Computed values

1. bare amorphous InGaZnO4, surface Ga atom (bonded to 4 O, and to Cl of the adsorbate; 2.1 Å below the adsorbate-free surface's top heavy atom) beside intact adsorbed ZrCl4, coverage 0.86 per nm²: r2SCAN ΔSCF on r2SCAN+rVV10 geometries (remark: its lab check passed, but had no case like this; one small patch, and a learned potential made the glass; its calibration, in a metal, may not carry over) Ga 2p3/2 BE (vs. E_vac of the adsorbate-free surface, one-point calibration to experiment) 1123.56 eV
2. amorphous Al2O3 with 7.2 OH per nm², Ga atom (bonded to 3 C, and to O of the surface) of intact adsorbed GaMe3, coverage 0.90 per nm²: r2SCAN ΔSCF on r2SCAN+rVV10 geometries (remark: its lab check passed, but had no case like this; one small patch, and a learned potential made the glass; the surface is metastable, as it has a lower form; its calibration, in a metal, may not carry over; a bond of the surface opens) Ga 2p3/2 BE (vs. E_vac of the adsorbate-free surface, one-point calibration to experiment) 1120.95 eV
3. fluorinated β-Ga2O3(010), with 2.9 terminal F and 8.7 bridging F per nm², surface Ga atom (bonded to 2 F and 3 O; 1.6 Å below the surface's top heavy atom; one of 4 alike): r2SCAN ΔSCF on r2SCAN+rVV10 geometries (remark: its lab check passed, but had no case like this; the surface is metastable, as it has a lower form; its calibration, in a metal, may not carry over) binding energy Eb of the gallium 2p3/2 level with respect to the vacuum level on a scale anchored to one measured peak 1124.67 eV